P(OEt)3 adsorbed on bare Cu(111), associative (non-dissociative) adsorption at 0.67 nm⁻²
functional: r²SCAN+rVV10
shortest bond from adsorbate O to surface Cu: 2.37 Å
shortest bond from adsorbate P to surface Cu: 2.20 Å
largest change in P-O bond length on adsorption: -0.042 Å
largest change in C-O bond length on adsorption: 0.016 Å